DFT results

| Crystal | Symmetry | Case | Theory | Remark | Result |
|---|---|---|---|---|---|
| Sc4Sb3Se | Pmm2 | - | PBEsol | - | electronic DOS in a window of about ±0.4 eV centered on the Fermi energy 0.401 states/eV per atom |
| Sn7Si9 | Cm, No. 8 | B_Si defect (site 3 of 9), 1 of 27 replaced | LDA | doubtful: it includes the strain energy of another functional's geometry | substitution energy E_sub 0.7 eV |
| SrY2F8 | C2 | (001) surface, 15.4 Å film | r2SCAN | - | E_vac − E_CBM 1.1 eV |
| PtNiCuAl | Pmmm, No. 47 | V_Cu^{×} defect, calculated in a cell of 32 atoms | HSE06 | - | electronic DOS in a window of about ±0.4 eV centered on the Fermi energy 0.251 states/eV per atom |
| Zr6FeSi2 | P31m, No. 157 | Fe_Si^{×} defect, 27-atom supercell, elemental reference states | PET-OMat-S (machine-learned potential) | - | formation energy E_f 2.4 eV |
| CaSnF6 | Fm-3m, No. 225 | In_Sn defect, 1 of 4 replaced | BEEF-vdW | - | total magnetization of the cell 1 μ_B; maximum spin magnetic moment on a single atom 0.119 μ_B |
| TiTa2VSi8 | C2 | neutral Si vacancy (next to 2 Si, 4 Ta and 2 Ti), 36-atom cell, from the pure elements | r2SCAN+rVV10 | doubtful: it includes the strain energy of another functional's geometry | formation energy E_f -0.4 eV |
| (001)-oriented BeAs2 surface | P2_1/c, No. 14 | t_film = 11.0 Å | optB86b-vdW | doubtful: it includes the strain energy of another functional's geometry | E_surf 1.1 J m⁻² |
| (100)-oriented Y2InSn2 surface | P4/mbm, No. 127 | t_film = 15.4 Å | OFR2 | - | workfunction 3.4 eV |
| HfTi4NbN6 | P4mm, No. 99 | Zr_Hf defect, 1 of 4 replaced | HSE03 | - | electronic DOS in a window of about ±0.4 eV centered on the Fermi energy 0.341 states/eV per atom |
| GaAlSb2 | R3m, No. 160 | - | r2SCAN | - | unit-cell parameter a 4.355 Å; unit-cell parameter c 42.61 Å |
| (11-20)-oriented K4CdBi2 surface | R-3m, No. 166 | t_film = 15.2 Å | HSE06 | - | E_surf 0.2 J m⁻² |